- tetragonal In2SbBi(110) (I-42d), slab thickness = 9.4 Å: LDA CBM depth below vacuum 3.9 eV
- HfP2O6F2 (P-3m1), sheet, 1 layer: HISS+SOC CBM depth below vacuum 2.1 eV
- orthorhombic Ca2ZrO4(100) (Pbam), slab thickness = 5.7 Å: HSE06 CBM depth below vacuum 2.8 eV
- monoclinic CdHgTe2 (P2_1/c), nanosheet, 3 layers thick: LDA CBM depth below vacuum 4.3 eV
- monoclinic Ga2AlB2P5(010) (Cm), slab thickness = 7.1 Å: HSE06 CBM depth below vacuum 4.3 eV
- hexagonal K4MgCdSn2(11-20) (P-6m2), slab thickness = 10.4 Å: r2SCAN CBM depth below vacuum 2.5 eV
- rhombohedral NaN3(10-10), slab thickness = 8.4 Å: rev-vdW-DF2 CBM depth below vacuum 2.8 eV
- W2S3Se (Cm), sheet, 1 layer: rev-vdW-DF2 (remark: doubtful) CBM depth below vacuum 4.1 eV
- orthorhombic AgAlS2(100) (Pna2_1), slab thickness = 16.4 Å: optB88-vdW CBM depth below vacuum 4.2 eV
- orthorhombic InScN2(010) (Pmc2_1), slab thickness = 12.2 Å: PBEsol CBM depth below vacuum 4.1 eV
- tetragonal RbNaSe(100) (P4/nmm), slab thickness = 12.0 Å: r2SCAN CBM depth below vacuum 1.7 eV
- cubic CaMnF6(001) (Fm-3m), slab thickness = 4.0 Å: r2SCAN CBM depth below vacuum 5.9 eV